{"compound": "Ca5Pt2", "space_group": "C2/c, monoclinic", "system": "r²SCAN geometry, b < c < a setting", "method": "r²SCAN+SOC + Boltzmann transport with a constant mean free path", "remark": "the same calculation in r2SCAN missed its lab check", "nH(295 K) from the magnitude of the mean Hall coefficient [×10²² cm⁻³]": 2.05, "carrier Hall mobility normalised to a mean free path of 1 nm at 295 K [cm² V⁻¹ s⁻¹]": 1.02}
{"compound": "lutetium monosilicide (LuSi)", "space_group": "Cmcm, orthorhombic", "system": "structure optimized with r2SCAN, axes chosen so that b > a > c", "method": "PBEsol + Boltzmann transport with a constant mean free path", "remark": "the same calculation in r2SCAN missed its lab check; so anisotropic that a polycrystal's value can lie far from the mean", "nH(295 K) from the magnitude of the mean Hall coefficient [×10²² cm⁻³]": 26.3, "carrier Hall mobility normalised to a mean free path of 1 nm at 295 K [cm² V⁻¹ s⁻¹]": 0.151}
{"compound": "Ti3AlC", "space_group": "Pm-3m", "system": "r2SCAN structure", "method": "r²SCAN + Boltzmann transport with a constant mean free path", "remark": "this method missed its lab check; the lattice has imaginary phonons at 295 K in one or more functionals", "nH(295 K) from the magnitude of the mean Hall coefficient [×10²² cm⁻³]": 2.85, "carrier Hall mobility normalised to a mean free path of 1 nm at 295 K [cm² V⁻¹ s⁻¹]": 1.34}
{"compound": "BaAl2Si2", "space_group": "I4/mmm, tetragonal", "system": "r2SCAN lattice parameters and atomic positions", "method": "r²SCAN+SOC + Boltzmann transport with a constant mean free path", "remark": "the same calculation in r2SCAN missed its lab check", "nH(295 K) from the magnitude of the mean Hall coefficient [×10²² cm⁻³]": 0.683, "carrier Hall mobility normalised to a mean free path of 1 nm at 295 K [cm² V⁻¹ s⁻¹]": 2.31}
{"compound": "hexagonal titanium diboride", "system": "r2SCAN lattice parameters and atomic positions", "method": "PBEsol + Boltzmann transport with a constant mean free path", "remark": "the same calculation in r2SCAN missed its lab check", "nH(295 K) from the magnitude of the mean Hall coefficient [×10²² cm⁻³]": 0.304, "carrier Hall mobility normalised to a mean free path of 1 nm at 295 K [cm² V⁻¹ s⁻¹]": 8.97}
{"compound": "ZrNiSb", "space_group": "Pnma", "system": "r2SCAN structure, axes b < a < c", "method": "HSE06 + Boltzmann transport with a constant mean free path", "remark": "the same calculation in r2SCAN missed its lab check", "nH(295 K) from the magnitude of the mean Hall coefficient [×10²² cm⁻³]": 1.65, "carrier Hall mobility normalised to a mean free path of 1 nm at 295 K [cm² V⁻¹ s⁻¹]": 1.69}
{"compound": "YCu4In", "space_group": "F-43m, cubic", "system": "r2SCAN lattice parameters and atomic positions", "method": "r²SCAN + Boltzmann transport with a constant mean free path", "remark": "this method missed its lab check; its Fermi surface is small, so slight doping could change this greatly; the bands' parts of the mean Hall coefficient nearly cancel, so unequal scattering could change even its sign", "nH(295 K) from the magnitude of the mean Hall coefficient [×10²² cm⁻³]": 12.1, "carrier Hall mobility normalised to a mean free path of 1 nm at 295 K [cm² V⁻¹ s⁻¹]": 0.0202}
{"compound": "La2PBr2", "space_group": "P-3m1, trigonal", "system": "r2SCAN lattice parameters and atomic positions", "method": "r²SCAN+SOC + Boltzmann transport with a constant mean free path", "remark": "the same calculation in r2SCAN missed its lab check; without dispersion, so weakly bound layers or chains may lie too far apart; so anisotropic that a polycrystal's value can lie far from the mean; numerically unsure, as it hardly conducts in one direction", "nH(295 K) from the magnitude of the mean Hall coefficient [×10²² cm⁻³]": 1.02}
{"compound": "Ti3Pt5", "space_group": "Ibam, orthorhombic", "system": "r2SCAN-optimized geometry with lattice parameters a < c < b", "method": "HSE06 + Boltzmann transport with a constant mean free path", "remark": "the same calculation in r2SCAN missed its lab check", "nH(295 K) from the magnitude of the mean Hall coefficient [×10²² cm⁻³]": 2.80, "carrier Hall mobility normalised to a mean free path of 1 nm at 295 K [cm² V⁻¹ s⁻¹]": 1.06}
{"compound": "CaPdAl", "space_group": "Pbcm, orthorhombic", "system": "structure optimized with r2SCAN, axes chosen so that b > a > c", "method": "r²SCAN + Boltzmann transport with a constant mean free path", "remark": "this method missed its lab check; so anisotropic that a polycrystal's value can lie far from the mean", "nH(295 K) from the magnitude of the mean Hall coefficient [×10²² cm⁻³]": 1.16, "carrier Hall mobility normalised to a mean free path of 1 nm at 295 K [cm² V⁻¹ s⁻¹]": 2.57}
{"compound": "Ba3Ga2Al3", "space_group": "P63/mmc, hexagonal", "system": "r2SCAN lattice parameters and atomic positions", "method": "r²SCAN+SOC + Boltzmann transport with a constant mean free path", "remark": "the same calculation in r2SCAN missed its lab check", "nH(295 K) from the magnitude of the mean Hall coefficient [×10²² cm⁻³]": 0.687, "carrier Hall mobility normalised to a mean free path of 1 nm at 295 K [cm² V⁻¹ s⁻¹]": 2.91}
{"compound": "Au3Zn", "space_group": "Cmce, orthorhombic", "system": "structure relaxed with r2SCAN, axes chosen so that a > b > c", "method": "r²SCAN + Boltzmann transport with a constant mean free path", "remark": "this method missed its lab check; the bands' parts of the mean Hall coefficient nearly cancel, so unequal scattering could change even its sign", "nH(295 K) from the magnitude of the mean Hall coefficient [×10²² cm⁻³]": 1.90, "carrier Hall mobility normalised to a mean free path of 1 nm at 295 K [cm² V⁻¹ s⁻¹]": 1.78}